DFT results

[GAM] tetragonal Cd4ZnTe5 (No. 82): electron effective mass = 0.07 m_e
[GLLB-SC] monoclinic Sc2C3N6 (No. 12): electron effective mass = 1.00 m_e
[r2SCAN meta-GGA] monoclinic CaSn3GeO9 (No. 5): electron effective mass = 0.33 m_e
[GGA-PBEsol] orthorhombic InAl4As4Sb (No. 44): electron effective mass = 0.10 m_e